Formula, System, Theory, Remark, Result
a-Ga-Zn-O (cation ratio Ga:Zn = 5:1), "Ga atom (bonded to 4 O and 1 H; to 4 O without the defect; 1.75 Å from the defect) at an O vacancy holding two H (charge 0; as two H on metals; the missing O was bonded to 3 Ga; nearest metals Ga at 1.7 Å, Ga at 1.9 Å, Ga at 2.3 Å, Ga at 3.3 Å and Ga at 3.4 Å)", HSE06 on r²SCAN geometries, such values missed their lab check; a learned potential made the glass, ⁷¹Ga quadrupole coupling constant (C_Q) -19.4 MHz
non-crystalline In–Ga–Zn oxide with [In]:[Ga]:[Zn] = 2:1:2, "Ga atom (bonded to 4 O and 1 H; to 4 O without the defect; 1.86 Å from the defect) at an O vacancy with one H 2.9 Å away (charge -1; as H on metal; the missing O was bonded to 2 Ga and 1 Zn; the metals nearest to the vacant site are In at 2.1 Å, In at 2.1 Å, Zn at 2.2 Å, Zn at 3.3 Å and Ga at 3.4 Å)", HSE06 on r²SCAN geometries, "such values missed their lab check; a learned potential made the glass; it may ionize in a larger cell; metals trap two of the electrons, and in HSE06 such forms are almost never as stable as charge +1; includes a lasting rearrangement of the glass", ⁷¹Ga quadrupole coupling constant (C_Q) -21.6 MHz
a-Ga-Zn-O (cation ratio Ga:Zn = 1:1), "Ga atom (bonded to 4 O; 3.87 Å from the defect) at interstitial H (charge -1; as a hydroxyl; nearest metals Zn at 2.6 Å, Ga at 2.6 Å, Zn at 2.7 Å, Zn at 2.8 Å and Ga at 2.9 Å)", LAK on r²SCAN geometries, such values missed their lab check; a learned potential made the glass; metals trap two of the electrons, ⁷¹Ga quadrupole coupling constant (C_Q) 24.5 MHz
amorphous In-Ga-Zn oxide (In:Ga:Zn = 3:1:2), "Ga atom (neighbours O at 1.82, 1.87, 1.88, 1.93 and 2.21 Å; nearest metal Ga at 2.97 Å; 2.5 Å from the defect) at interstitial H (charge +1; as a hydroxyl; nearest metals In at 2.5 Å, Ga at 2.5 Å, In at 2.6 Å, In at 2.7 Å and Zn at 2.8 Å)", HSE06 on r²SCAN geometries, such values missed their lab check; a learned potential made the glass, ⁷¹Ga quadrupole coupling constant (C_Q) 19.1 MHz; η (EFG) 0.13
a-In-Ga-O (cation ratio In:Ga = 2:1), "Ga atom (bonded to 4 O; 3.08 Å from the defect) at interstitial H (charge +1; as a hydroxyl; nearest metals Ga at 2.6 Å, In at 2.7 Å, In at 2.8 Å, In at 2.8 Å and Ga at 3.1 Å)", r2SCAN, such values missed their lab check; a learned potential made the glass, ⁷¹Ga quadrupole coupling constant (C_Q) 7.8 MHz; η (EFG) 0.58
non-crystalline In–Ga–Zn oxide with [In]:[Ga]:[Zn] = 2:1:3, "Ga atom (bonded to 4 O; 3.21 Å from the defect) at an O vacancy (charge +2; the missing O was bonded to 1 Ga and 3 Zn; nearest metals Zn at 2.2 Å, Ga at 2.2 Å, Zn at 2.2 Å, Zn at 2.6 Å and Ga at 3.2 Å)", r2SCAN, "such values missed their lab check; a learned potential made the glass; includes a lasting rearrangement of the glass; the sign means little, as η is near 1", ⁷¹Ga quadrupole coupling constant (C_Q) -8.9 MHz; η (EFG) 0.90
low-density a-InGaZnO4 model with ρ = 5.24 g·cm⁻³, "Ga atom (bonded to 5 O; 3.93 Å from the defect) at an O vacancy with one H 2.3 Å away (charge +1; as H on metal; the missing O was bonded to 1 In, 1 Ga and 1 Zn; the metals nearest to the vacant site are In at 2.1 Å, Zn at 2.4 Å, Ga at 3.3 Å, In at 3.5 Å and Zn at 3.7 Å)", HSE06 on r²SCAN geometries, such values missed their lab check; a learned potential made the glass; includes a lasting rearrangement of the glass, ⁷¹Ga quadrupole coupling constant (C_Q) 18.1 MHz
a-In-Ga-O (cation ratio In:Ga = 1:1), "Ga atom (bonded to 5 O; to 4 O without the defect; 3.68 Å from the defect) at an O vacancy holding one H (charge -1; as H on metal; the missing O was bonded to 3 In and 1 Ga; nearest metals Ga at 1.9 Å, In at 2.4 Å, In at 2.6 Å, In at 2.7 Å and In at 3.1 Å)", r2SCAN, "such values missed their lab check; a learned potential made the glass; it may ionize in a larger cell; metals trap two of the electrons, and in HSE06 such forms are almost never as stable as charge +1; includes a lasting rearrangement of the glass; the sign means little, as η is near 1", ⁷¹Ga quadrupole coupling constant (C_Q) 18.3 MHz; η (EFG) 0.92
a-In-Ga-O (cation ratio In:Ga = 1:5), "Ga atom (bonded to 5 O; 3.50 Å from the defect) at an O vacancy with two H 4.2 and 7.2 Å away (charge +2; as one H on metal and a hydroxyl; the missing O was bonded to 3 Ga; the metals nearest to the vacant site are Ga at 1.9 Å, Ga at 2.2 Å, Ga at 2.3 Å, Ga at 3.0 Å and Ga at 3.0 Å)", r2SCAN, such values missed their lab check; a learned potential made the glass, ⁷¹Ga quadrupole coupling constant (C_Q) 16.0 MHz; η (EFG) 0.74
non-crystalline In–Ga–Zn oxide with [In]:[Ga]:[Zn] = 3:2:1, "Ga atom (bonded to 4 O at 1.81 to 1.86 Å), defect-free, quenched sample 3", r2SCAN, such values missed their lab check; a learned potential made the glass, ⁷¹Ga quadrupole coupling constant (C_Q) -12.3 MHz; η (EFG) 0.51
amorphous In-Ga-Zn oxide (In:Ga:Zn = 2:3:1), "Ga atom (bonded to 4 O; to 5 O without the defect; 3.02 Å from the defect) at interstitial H (charge +1; as a hydroxyl; nearest metals Ga at 2.4 Å, Ga at 2.6 Å, In at 2.7 Å, Ga at 2.8 Å and Ga at 3.0 Å)", HSE06 on r²SCAN geometries, such values missed their lab check; a learned potential made the glass, ⁷¹Ga quadrupole coupling constant (C_Q) 10.6 MHz
a-Ga-Zn-O (cation ratio Ga:Zn = 1:5), "Ga atom (with a share of the trapped electrons; neighbours O at 1.88, 1.88 and 1.99 Å; nearest metal Zn at 2.50 Å; 2.54 Å from the defect) at interstitial H (charge -1; as a hydroxyl; nearest metals Zn at 2.3 Å, Zn at 2.4 Å, Zn at 2.5 Å, Ga at 2.5 Å and Zn at 2.7 Å)", r2SCAN, "such values missed their lab check; a learned potential made the glass; metals trap two of the electrons, and in HSE06 such forms are almost never as stable as charge +1; includes a lasting rearrangement of the glass", ⁷¹Ga quadrupole coupling constant (C_Q) -22.0 MHz; η (EFG) 0.52